Relaxed structures from a DFT study of an As vacancy near the interface of Al2O3 on Ga-terminated GaAs(001)

They can include metastable forms and reference structures, such as a clean host or a free molecule. Learned potentials proposed many of the starting structures, and made any amorphous part.

A periodic cell (Al56As47Ga56H2O95, charge -3), relaxed in r2SCAN:
256
Lattice="11.3358 0 0 0 11.3358 0 -0.0466 0.1965 31.2178" pbc="T T T"
O 1.711 4.077 0.245
Ga 8.665 8.713 0.155
Ga 2.58 8.837 0.223
Ga 8.164 2.761 0.267
Ga 5.798 5.523 0.326
Ga 0.135 11.266 0.311
Ga 5.266 0.487 0.48
Ga 2.859 2.912 0.98
As 9.82 4.304 1.374
As 1.267 7.165 1.462
As 7.072 7.277 1.485
As 4.107 10.066 1.694
As 9.898 10.066 1.732
As 1.34 1.336 1.912
As 6.962 1.468 1.87
As 4.367 4.451 1.945
Ga 8.465 5.745 2.924
Ga 11.218 2.968 2.994
Ga 2.695 5.85 3.042
Ga 5.613 8.614 3.006
Ga 11.299 8.537 3.054
Ga 8.447 0.048 3.197
Ga 5.695 2.973 3.334
Ga 2.786 11.347 3.299
As 1.328 4.35 4.44
As 9.855 7.124 4.441
As 9.844 1.562 4.499
As 4.168 7.232 4.453
As 7.001 9.96 4.526
As 4.2 1.509 4.609
As 7.136 4.435 4.564
As 1.326 9.921 4.582
Ga 11.252 0.092 5.923
Ga 2.728 2.942 5.949
Ga 11.268 5.739 5.916
Ga 5.594 5.808 5.907
Ga 8.448 8.535 5.921
Ga 5.621 0.076 5.994
Ga 8.472 2.946 5.986
Ga 2.792 8.573 5.987
As 1.325 1.494 7.349
As 4.187 4.364 7.309
As 1.355 7.146 7.344
As 9.849 9.991 7.32
As 7.041 1.514 7.359
As 9.885 4.338 7.379
As 7.014 7.173 7.359
As 4.194 10 7.383
Ga 2.747 0.07 8.794
Ga 8.451 0.073 8.784
Ga 5.587 2.932 8.765
Ga 11.243 2.881 8.821
Ga 8.43 5.737 8.791
Ga 2.782 5.752 8.776
Ga 5.636 8.613 8.822
Ga 11.285 8.586 8.775
As 4.186 1.487 10.149
As 1.363 4.315 10.147
As 9.83 1.461 10.233
As 7.016 4.312 10.191
As 4.186 7.189 10.18
As 9.851 7.174 10.161
As 1.337 9.997 10.221
As 7.061 10.022 10.211
Ga 5.671 0.168 11.634
Ga 2.744 2.874 11.565
Ga 11.282 5.741 11.558
Ga 5.618 5.781 11.594
Ga 8.309 2.798 11.69
Ga 2.79 8.591 11.665
Ga 8.551 8.652 11.664
Ga 11.187 11.325 11.718
As 4.154 4.32 12.907
As 9.868 4.277 12.909
As 1.332 1.496 13.007
As 1.342 7.115 13.013
As 7.027 7.237 12.965
As 4.274 10.032 12.996
As 7.067 1.349 13.215
As 9.738 10.082 13.223
Ga 8.492 5.765 14.243
Ga 5.532 2.893 14.313
Ga 2.85 0.13 14.385
Ga 2.732 5.614 14.383
Ga 11.292 8.62 14.403
Ga 11.212 2.901 14.456
Ga 5.74 8.71 14.532
As 9.767 1.27 15.628
As 7.006 4.41 15.6
As 4.193 7.063 15.631
As 9.858 7.08 15.776
As 1.595 9.931 15.767
As 4.017 1.697 15.885
As 1.294 4.319 15.935
Ga 6.957 9.88 16.383
Ga 8.621 3.048 16.691
Ga 0.187 0.204 16.937
Ga 5.738 5.89 17.075
Ga 5.573 0.386 17.171
Ga 0.116 6.031 17.293
Ga 2.857 8.231 17.266
Ga 8.45 8.235 17.418
Ga 2.338 2.719 17.53
O 6.716 7.312 17.895
O 1.097 7.612 17.863
O 1.268 1.266 18.172
H 5.015 4.984 18.15
O 6.11 1.799 18.416
O 8.584 3.551 18.435
O 11.078 10.487 18.413
O 4.18 8.329 18.618
O 4.488 11.04 18.623
O 9.769 7.992 18.832
O 11.167 5.039 18.871
Al 0.23 8.837 18.875
O 2.764 3.8 19.036
O 1.95 9.91 19.399
Al 7.377 2.459 19.525
Al 5.986 7.724 19.529
Al 0.999 11.408 19.555
Al 9.907 3.854 19.698
Al 3.693 9.681 19.708
Al 5.302 0.73 19.784
Al 1.273 4.719 20.02
Al 4.368 3.762 20.061
O 6.296 3.844 20.168
O 0.246 3.132 20.334
O 1.923 6.489 20.292
O 7.566 6.986 20.275
O 6.942 0.607 20.381
O 8.982 2.34 20.379
O 5.227 6.307 20.399
Al 9.111 7.721 20.485
O 6.147 9.245 20.505
O 4.376 2.058 20.619
O 0.046 8.591 20.675
Al 7.064 5.377 20.79
O 10.876 11.351 20.786
O 8.987 4.917 20.86
O 1.851 0.927 21.021
Al 3.572 6.641 20.972
O 3.715 8.429 21.147
O 8.819 9.368 21.096
O 4.289 10.871 21.099
Al 7.373 10.441 21.221
O 3.375 4.667 21.254
Al 9.687 1.167 21.369
Al 0.638 7.044 21.435
O 0.313 5.259 21.632
Al 10.451 9.842 21.595
Al 3.475 0.983 21.681
Al 0.891 2.246 21.687
O 9.948 7.129 22.06
Al 4.989 9.312 22.107
O 8.616 0.213 22.289
Al 9.967 5.272 22.361
O 10.747 1.877 22.634
O 6.792 5.302 22.561
O 2.071 2.906 22.823
O 3.549 6.527 22.905
O 6.472 10.339 22.86
Al 3.024 4.525 22.998
O 5.989 7.915 23.031
O 1.077 7.665 23.051
O 6.688 2.151 23.243
O 9.017 3.888 23.337
Al 5.394 6.227 23.303
O 10.77 9.721 23.343
O 3.975 0.875 23.39
Al 7.226 3.848 23.482
O 4.665 4.365 23.625
O 3.701 9.44 23.57
Al 2.695 7.917 23.739
Al 7.649 0.373 23.751
Al 10.664 7.622 23.812
Al 9.837 2.492 24.013
O 10.645 5.829 24.022
Al 7.074 8.932 24.048
Al 5.315 1.676 24.209
O 1.491 0.758 24.255
Al 3.068 10.929 24.419
Al 0.378 10.74 24.467
Al 1.542 2.655 24.584
O 2.078 4.51 24.577
O 8.208 10.223 24.612
O 8.794 7.835 24.676
O 8.752 1.43 24.856
O 11.159 3.119 24.98
O 1.75 9.781 25.048
O 5.289 6.305 25.072
O 6.391 0.553 25.193
O 6.817 4.227 25.157
Al 5.003 4.477 25.394
Al 10.886 4.837 25.4
O 4.667 2.668 25.498
O 2.37 7.241 25.468
Al 9.483 9.409 25.472
O 11.032 8.185 25.574
O 6.085 8.987 25.615
O 10.596 10.816 25.817
O 3.969 11.422 25.912
Al 2.271 5.519 26.016
Al 1.35 8.508 26.2
O 9.403 5.149 26.343
Al 5.852 7.361 26.321
Al 5.628 10.564 26.336
Al 7.773 1.193 26.403
O 2.027 2.342 26.362
Al 8.975 7.134 26.478
Al 3.693 1.751 26.576
Al 7.606 4.601 26.694
O 3.772 4.898 26.671
O 0.644 5.275 26.744
O 7.347 6.537 26.798
O 7.925 2.816 27.057
O 8.889 8.945 27.088
Al 10.528 11.109 27.542
O 6.665 0.192 27.6
O 4.628 7.261 27.591
Al 0.865 2.325 27.749
O 9.064 0.706 27.809
O 6.078 4.559 27.813
O 2.085 9.038 27.752
O 4.821 9.874 27.828
O 0.694 0.581 28.007
O 10.681 3.185 27.99
O 9.943 6.943 27.99
Al 10.413 5.205 28.091
O 4.349 1.711 28.195
Al 4.537 5.564 28.269
Al 9.022 2.683 28.436
Al 3.748 8.57 28.375
O 11.005 9.732 28.515
Al 9.658 8.573 28.75
Al 4.846 11.353 28.744
O 8.662 4.54 28.783
Al 1.423 10.38 28.901
O 1.861 2.861 29.104
O 3.094 5.374 29.176
Al 7.7 11.48 29.2
Al 6.983 4.895 29.297
O 3.026 11.32 29.271
Al 3.14 1.745 29.515
O 0.127 5.382 29.568
O 5.729 6.085 29.734
O 8.418 9.861 29.704
Al 1.729 4.59 29.792
O 8.291 1.868 29.88
O 3.524 8.498 30.056
O 6.012 11.477 30.07
H 10.781 0.969 30.392
O 9.787 7.745 30.459
O 1.184 10.162 30.69
O 6.896 4.232 30.921
O 3.941 1.99 31.041
Ga 10.865 6.278 31.131

A periodic cell (Al56As47Ga56H2O95, charge +3), relaxed in r2SCAN:
256
Lattice="11.3358 0 0 0 11.3358 0 -0.0466 0.1965 31.2178" pbc="T T T"
Ga 8.678 8.709 0.179
Ga 2.588 8.836 0.249
Ga 8.169 2.752 0.283
O 1.756 4.119 0.268
Ga 5.797 5.531 0.347
Ga 0.144 11.272 0.324
Ga 5.278 0.49 0.499
Ga 2.884 2.923 0.98
As 9.82 4.311 1.415
As 1.268 7.173 1.498
As 7.068 7.295 1.514
As 4.108 10.081 1.729
As 9.902 10.086 1.758
As 1.349 1.363 1.926
As 6.965 1.482 1.905
As 4.373 4.467 1.98
Ga 8.464 5.771 2.933
Ga 11.234 2.994 3.008
Ga 5.62 8.639 3.028
Ga 2.7 5.872 3.057
Ga 11.306 8.565 3.066
Ga 8.463 0.075 3.217
Ga 2.793 0.045 3.312
Ga 5.71 3.001 3.351
As 9.856 1.599 4.539
As 1.333 4.384 4.478
As 9.851 7.166 4.467
As 4.17 7.259 4.495
As 4.208 1.546 4.635
As 7.139 4.471 4.599
As 1.325 9.964 4.605
As 7.009 10 4.563
Ga 11.268 0.14 5.947
Ga 5.598 5.843 5.933
Ga 11.27 5.794 5.922
Ga 8.458 8.581 5.937
Ga 5.637 0.127 6.006
Ga 2.743 2.988 5.962
Ga 8.484 3.001 6.003
Ga 2.79 8.623 5.999
As 1.349 1.548 7.393
As 7.046 1.58 7.399
As 4.186 4.403 7.365
As 9.888 4.408 7.414
As 1.347 7.204 7.377
As 7.019 7.226 7.395
As 9.863 10.042 7.364
As 4.195 10.062 7.404
Ga 2.788 0.15 8.822
Ga 8.469 0.147 8.78
Ga 5.603 2.993 8.808
Ga 11.275 2.972 8.815
Ga 2.761 5.804 8.791
Ga 8.447 5.819 8.815
Ga 11.294 8.649 8.809
Ga 5.606 8.655 8.809
As 9.865 1.549 10.231
As 1.349 4.402 10.214
As 7.013 4.426 10.244
As 4.16 7.243 10.212
As 9.868 7.241 10.247
As 7.031 10.09 10.191
As 4.195 1.569 10.257
As 1.404 10.046 10.265
Ga 11.311 0.152 11.641
Ga 2.748 3.007 11.636
Ga 8.422 2.971 11.63
Ga 5.545 5.846 11.636
Ga 8.442 8.714 11.615
Ga 5.69 0.179 11.653
Ga 11.301 5.822 11.665
Ga 2.779 8.592 11.722
As 9.842 4.407 13.013
As 7.016 7.267 13.039
As 9.882 10.066 13.023
As 1.379 1.587 13.065
As 7.018 1.607 13.107
As 4.142 4.438 13.057
As 4.285 10.048 13.104
As 1.377 7.184 13.198
Ga 2.884 0.225 14.471
Ga 8.497 0.173 14.452
Ga 5.569 3.088 14.495
Ga 11.278 3.056 14.454
Ga 8.323 5.695 14.455
Ga 11.131 8.572 14.496
Ga 2.753 5.685 14.639
As 5.801 8.747 14.638
As 1.333 10.115 15.647
As 9.807 1.705 15.829
As 6.657 4.717 15.891
H 3.769 6.535 15.922
As 9.688 7.104 15.902
As 4.094 1.709 15.969
Ga 7.33 10.14 16.015
As 1.312 4.343 16.051
Ga 4.907 7.602 16.734
Ga 8.069 3.1 16.898
Ga 0.053 0.319 17.01
Ga 5.85 0.439 17.169
Ga 0.019 6.015 17.385
Ga 7.977 8.245 17.514
Ga 2.06 9.01 17.626
Ga 2.382 2.693 17.654
O 6.945 1.828 17.874
O 0.668 7.767 17.934
O 3.838 8.572 17.922
O 6.266 7.504 18.055
O 1.234 1.245 18.209
O 11.081 10.439 18.427
O 8.673 3.725 18.499
O 4.805 11.154 18.614
Al 10.871 8.752 18.877
O 2.949 3.85 18.971
O 11.228 5.072 18.958
O 9.24 8.044 18.954
O 2.213 10.04 19.236
Al 7.564 2.369 19.492
Al 3.968 9.729 19.485
Al 1.012 11.344 19.603
Al 10.033 3.815 19.686
Al 5.858 7.531 19.866
Al 5.248 0.68 20.065
O 6.386 3.673 20.096
Al 4.413 3.938 20.146
O 9.19 2.203 20.219
Al 1.357 4.727 20.164
O 4.912 5.86 20.164
O 6.952 0.703 20.278
O 0.381 3.127 20.332
O 1.847 6.574 20.268
O 7.372 6.762 20.42
O 6.273 9.289 20.423
O 4.176 8.237 20.636
O 11.267 8.57 20.604
O 4.362 2.102 20.667
Al 8.837 7.664 20.703
Al 7.284 5.046 20.838
O 10.887 11.24 20.809
O 9.073 4.775 20.924
O 1.837 0.862 21.016
Al 3.455 6.541 20.96
O 4.265 10.851 21.056
Al 7.405 10.503 21.241
O 3.03 4.589 21.271
O 8.767 9.322 21.281
Al 9.753 1.116 21.383
Al 0.53 7.025 21.422
Al 0.916 2.211 21.708
O 0.327 5.23 21.685
Al 10.437 9.771 21.678
Al 3.407 1.039 21.763
O 9.892 7.044 22.065
Al 5.059 9.291 22.091
O 8.563 0.268 22.248
Al 10.009 5.182 22.449
O 6.764 5.152 22.532
O 10.772 1.859 22.628
O 3.567 6.641 22.784
O 6.452 10.337 22.824
O 2.155 2.709 22.864
O 6.047 7.862 22.925
Al 2.923 4.398 23.041
O 1.024 7.643 23.012
O 6.667 2.084 23.272
Al 5.373 6.178 23.282
O 4.029 0.752 23.373
O 9.019 3.814 23.375
O 3.664 9.366 23.354
O 10.783 9.681 23.382
Al 7.231 3.758 23.551
O 4.587 4.41 23.564
Al 7.664 0.34 23.789
Al 2.621 7.901 23.776
Al 10.65 7.552 23.89
Al 7.115 8.856 24.046
Al 9.853 2.42 24.052
O 10.66 5.762 24.062
O 1.528 0.642 24.291
Al 5.322 1.554 24.263
Al 3.108 10.835 24.387
O 8.248 10.153 24.542
Al 0.426 10.625 24.528
O 2.029 4.413 24.588
Al 1.544 2.535 24.662
O 8.813 7.775 24.681
O 8.768 1.358 24.875
O 11.166 3.043 25.005
O 5.275 6.289 25.027
O 1.834 9.608 24.975
O 6.43 0.482 25.226
O 6.762 4.176 25.179
O 4.588 2.621 25.427
Al 4.96 4.44 25.356
Al 10.865 4.762 25.46
O 2.348 7.14 25.451
Al 9.489 9.365 25.506
O 11.054 8.151 25.594
O 6.08 8.938 25.571
O 10.632 10.752 25.855
O 4.005 11.353 25.872
Al 2.25 5.433 26.048
Al 1.371 8.419 26.243
Al 5.829 7.317 26.313
O 2.022 2.266 26.407
O 9.373 5.106 26.36
Al 5.659 10.499 26.376
Al 7.797 1.138 26.459
Al 8.942 7.076 26.524
Al 3.696 1.681 26.582
O 3.779 4.844 26.647
Al 7.571 4.55 26.727
O 0.632 5.219 26.772
O 7.311 6.484 26.788
O 7.928 2.774 27.063
O 8.87 8.894 27.096
O 4.613 7.218 27.578
Al 10.544 11.071 27.586
O 6.689 11.466 27.626
O 9.081 0.673 27.832
Al 0.864 2.285 27.814
O 2.1 9.001 27.76
O 4.829 9.823 27.843
O 6.067 4.511 27.851
O 10.679 3.154 28.021
O 9.916 6.899 28.022
O 0.705 0.54 28.055
Al 10.384 5.162 28.147
O 4.361 1.645 28.189
Al 4.529 5.525 28.273
Al 3.755 8.517 28.404
Al 9.017 2.652 28.462
O 11.014 9.678 28.535
O 8.645 4.502 28.806
Al 9.655 8.536 28.78
Al 4.843 11.29 28.784
Al 1.434 10.34 28.936
O 1.876 2.837 29.145
O 3.038 5.388 29.106
Al 7.702 11.447 29.24
Al 6.968 4.866 29.332
O 3.039 11.284 29.311
Al 3.161 1.717 29.529
O 0.106 5.351 29.61
O 8.43 9.832 29.728
Al 1.725 4.584 29.803
O 5.698 6.052 29.754
O 8.286 1.844 29.909
O 3.526 8.488 30.086
O 6.016 11.445 30.102
H 10.78 0.981 30.418
O 9.792 7.726 30.499
O 1.182 10.151 30.727
O 6.911 4.245 30.974
O 3.961 1.99 31.056
Ga 10.868 6.268 31.159

A periodic cell (Al56As47Ga56H2O95, charge +1), relaxed in r2SCAN:
256
Lattice="11.3358 0 0 0 11.3358 0 -0.0466 0.1965 31.2178" pbc="T T T"
Ga 8.681 8.706 0.19
Ga 8.174 2.752 0.298
O 1.775 4.122 0.251
Ga 2.587 8.835 0.26
Ga 0.145 11.274 0.337
Ga 5.8 5.526 0.364
Ga 5.276 0.487 0.506
Ga 2.885 2.923 0.986
As 9.825 4.308 1.425
As 1.272 7.171 1.508
As 7.072 7.29 1.521
As 4.111 10.076 1.734
As 9.905 10.083 1.763
As 1.352 1.364 1.932
As 6.967 1.476 1.908
As 4.375 4.46 1.99
Ga 11.238 2.989 3.028
Ga 8.467 5.767 2.954
Ga 5.622 8.634 3.043
Ga 2.707 5.867 3.078
Ga 11.306 8.563 3.081
Ga 8.464 0.07 3.228
Ga 2.793 0.042 3.322
Ga 5.712 2.994 3.365
As 9.857 1.592 4.549
As 1.337 4.379 4.494
As 9.856 7.16 4.481
As 4.174 7.256 4.51
As 4.21 1.54 4.647
As 7.14 4.465 4.611
As 1.327 9.961 4.618
As 7.015 9.993 4.572
Ga 5.603 5.837 5.95
Ga 11.273 5.786 5.939
Ga 5.641 0.12 6.015
Ga 11.272 0.135 5.96
Ga 2.749 2.979 5.979
Ga 8.486 2.992 6.016
Ga 2.79 8.617 6.011
Ga 8.458 8.574 5.952
As 1.35 1.543 7.409
As 7.045 1.574 7.413
As 4.189 4.4 7.381
As 9.888 4.398 7.426
As 1.349 7.198 7.394
As 7.021 7.219 7.413
As 9.864 10.037 7.375
As 4.201 10.055 7.411
Ga 2.8 0.141 8.826
Ga 8.466 0.135 8.791
Ga 5.604 2.988 8.825
Ga 11.271 2.96 8.831
Ga 2.763 5.798 8.805
Ga 8.45 5.806 8.83
Ga 11.296 8.644 8.822
Ga 5.607 8.651 8.823
As 9.857 1.534 10.246
As 1.345 4.396 10.226
As 4.161 7.241 10.23
As 7.027 10.086 10.21
As 4.195 1.562 10.269
As 7.015 4.418 10.265
As 9.864 7.238 10.256
As 1.415 10.046 10.269
Ga -0.013 0.14 11.644
Ga 2.745 3.001 11.639
Ga 8.446 8.709 11.625
Ga 5.684 0.174 11.672
Ga 8.403 2.936 11.653
Ga 11.296 5.815 11.67
Ga 5.552 5.851 11.653
Ga 2.771 8.586 11.741
As 9.826 4.393 13.008
As 9.895 10.062 13.022
As 1.373 1.588 13.076
As 4.146 4.43 13.054
As 7.015 7.281 13.067
As 4.274 10.049 13.131
As 7.014 1.575 13.15
As 1.365 7.174 13.215
Ga 8.511 0.11 14.474
Ga 2.879 0.249 14.493
Ga 5.537 3.07 14.501
Ga 11.269 3.067 14.461
Ga 8.321 5.676 14.451
Ga 11.095 8.533 14.509
Ga 2.768 5.681 14.639
As 5.842 8.811 14.655
As 1.304 10.116 15.631
As 9.79 1.711 15.827
As 6.64 4.711 15.881
H 3.78 6.551 15.879
As 9.66 7.052 15.937
As 4.069 1.724 16.013
As 1.307 4.36 16.055
Ga 7.337 10.198 16.116
Ga 4.933 7.634 16.706
Ga 8.023 3.082 16.9
Ga 0.035 0.325 17.005
Ga 5.81 0.407 17.096
Ga 0.009 5.991 17.354
Ga 8.031 8.266 17.445
Ga 2.369 2.715 17.609
Ga 2.047 9.002 17.59
O 6.884 1.843 17.897
O 0.67 7.753 17.929
O 3.82 8.554 17.909
O 6.279 7.526 18.038
O 1.219 1.253 18.209
O 11.069 10.441 18.433
O 8.657 3.712 18.502
O 4.775 11.122 18.59
Al 10.88 8.745 18.865
O 2.91 3.854 18.985
O 11.227 5.055 18.953
O 9.254 8.047 18.959
O 2.194 10.029 19.226
Al 3.943 9.716 19.44
Al 7.557 2.371 19.482
Al 1.01 11.349 19.58
Al 10.027 3.811 19.676
Al 5.877 7.533 19.826
Al 5.265 0.665 19.997
O 6.382 3.672 20.116
Al 4.409 3.929 20.13
Al 1.368 4.708 20.128
O 4.922 5.856 20.144
O 9.18 2.205 20.229
O 6.958 0.687 20.281
O 0.371 3.117 20.346
O 1.861 6.562 20.257
O 7.376 6.761 20.422
O 6.299 9.271 20.454
O 4.37 2.081 20.624
O 4.185 8.235 20.612
O 11.29 8.571 20.6
Al 8.837 7.674 20.686
Al 7.283 5.048 20.833
O 10.896 11.248 20.816
O 9.073 4.773 20.925
Al 3.471 6.536 20.937
O 1.847 0.854 21.021
O 4.289 10.835 21.032
Al 7.416 10.504 21.239
O 3.053 4.586 21.275
O 8.783 9.328 21.292
Al 9.756 1.119 21.383
Al 0.547 7.021 21.403
Al 3.443 0.993 21.709
Al 0.923 2.201 21.71
O 0.339 5.232 21.679
Al 10.458 9.767 21.665
O 9.896 7.049 22.06
Al 5.073 9.287 22.051
O 8.565 0.277 22.255
Al 10.02 5.188 22.433
O 6.763 5.158 22.535
O 10.774 1.851 22.638
O 3.576 6.65 22.771
O 6.458 10.34 22.832
O 2.12 2.743 22.882
O 6.046 7.867 22.932
Al 2.914 4.407 23.038
O 1.031 7.644 23.001
O 4.023 0.769 23.349
O 6.669 2.095 23.273
Al 5.373 6.185 23.276
O 3.667 9.376 23.333
O 9.023 3.82 23.379
O 10.787 9.682 23.378
Al 7.237 3.768 23.549
O 4.578 4.418 23.57
Al 7.663 0.347 23.786
Al 2.629 7.907 23.756
Al 10.653 7.557 23.871
Al 9.854 2.424 24.049
Al 7.103 8.879 24.034
O 10.663 5.768 24.055
Al 5.317 1.563 24.249
O 1.529 0.65 24.29
Al 3.109 10.845 24.362
Al 0.428 10.633 24.518
O 2.026 4.435 24.597
O 8.247 10.162 24.551
Al 1.538 2.55 24.655
O 8.82 7.781 24.681
O 8.768 1.365 24.877
O 11.162 3.05 25.012
O 5.279 6.296 25.025
O 1.838 9.617 24.961
O 6.425 0.493 25.222
O 6.765 4.182 25.181
O 4.588 2.625 25.423
Al 4.961 4.447 25.352
O 2.359 7.152 25.444
Al 10.87 4.772 25.453
Al 9.494 9.367 25.497
O 11.062 8.155 25.584
O 6.078 8.948 25.57
O 10.638 10.754 25.85
O 4.002 11.36 25.854
Al 2.254 5.447 26.053
Al 1.377 8.429 26.227
Al 5.834 7.324 26.306
O 2.02 2.273 26.401
O 9.376 5.112 26.357
Al 5.655 10.511 26.369
Al 7.797 1.142 26.455
Al 8.946 7.084 26.516
Al 3.692 1.684 26.572
O 3.785 4.853 26.645
Al 7.574 4.557 26.73
O 0.631 5.231 26.772
O 7.315 6.494 26.786
O 7.925 2.777 27.064
O 8.878 8.903 27.092
O 4.622 7.229 27.578
Al 10.544 11.071 27.581
O 6.692 11.469 27.62
O 2.097 9.01 27.748
O 9.083 0.677 27.826
Al 0.861 2.289 27.808
O 6.066 4.519 27.849
O 4.821 9.835 27.834
O 10.676 3.158 28.021
O 9.915 6.906 28.018
O 0.703 0.544 28.05
Al 10.383 5.17 28.145
O 4.357 1.647 28.181
Al 4.528 5.536 28.272
Al 3.75 8.525 28.396
Al 9.015 2.654 28.462
O 11.014 9.683 28.536
O 8.638 4.508 28.795
Al 9.654 8.541 28.784
Al 4.836 11.295 28.786
Al 1.431 10.343 28.941
O 1.88 2.848 29.13
O 3.015 5.418 29.072
Al 7.7 11.449 29.241
Al 6.961 4.865 29.336
O 3.033 11.293 29.304
Al 3.159 1.724 29.526
O 0.1 5.354 29.61
O 8.429 9.833 29.726
Al 1.724 4.596 29.792
O 5.681 6.04 29.762
O 8.284 1.845 29.906
O 3.512 8.504 30.074
O 6.013 11.447 30.097
H 10.79 0.974 30.416
O 9.793 7.726 30.496
O 1.183 10.153 30.728
O 3.964 1.991 31.048
O 6.915 4.242 30.973
Ga 10.871 6.267 31.174
